Crystal; Case; Functional; Remark; Activation barrier (from the adsorbed state) [eV]; Transition-state energy (relative to the separated reactants) [eV]; Reverse barrier [eV]
Si(111) with one H on each top Si atom; "etch step (*Si)2Si(OH)2 + HF(g) → (*Si)SiF(OH)2 + *SiH (HF breaking the Si-Si back bond; once the site has reacted with 1 H2O), lateral cell area of 1.15 nm²"; rev-vdW-DF2//r2SCAN+rVV10; r2SCAN+rVV10 missed its lab check on barriers; 1.54; 1.03; 2.07